Computed values

1. PbBi2Te7 (space group P-3m1): r2SCAN+rVV10 shear modulus G 16 GPa, Young's modulus (Y) 41 GPa
2. orthorhombic Sc3CO2 (space group Immm): DFT (r2SCAN) shear modulus G 137 GPa, Young's modulus (Y) 329 GPa